Crystal  Space group  Method  (1/ρ)(dρ/dT) at 300 K [% per K]  Specific electrical resistance at 77 K [uOhm cm]  Resistivity of a 8 nm nanowire along the most favorable of the three axes at 300 K [uOhm cm]  Current-weighted electron mean free path at 300 K [nm]  Drude scattering time τ at 300 K [fs]  Electronic thermal conductivity LσT at 300 K (Wiedemann–Franz) [W/(m K)]
MgIn  P4/mmm  r²SCAN  0.35  1.1  11  16  9.8  140
TaNb2Sn  P42/mmc  PBEsol+SOC  0.35  26  140  1.1  3.3  5.2
Au$_3$TiTe$_4$  P$\bar{4}$3m, No. 215  PBEsol+SOC  0.35  24  140  3.0  7.6  6.6
rock-salt TiC  Fm-3m  r²SCAN  0.56  0.40  32  23  29  63
Rh$_2$Ga$_9$  Pc, No. 7  PBEsol  0.35  13  77  4.3  7.4  11
ordered SrMg$_{0.5}$Zn$_{3.5}$  P$\bar{4}$m2, No. 115  r²SCAN  0.35  4.3  27  5.8  6.9  35
tricopper silicide  Imm2, No. 44  r²SCAN  0.38  0.86  13  16  14  110
YPd$_3$S$_4$  Pm$\bar{3}$n, No. 223  r²SCAN  0.36  17  120  4.1  7.8  7.6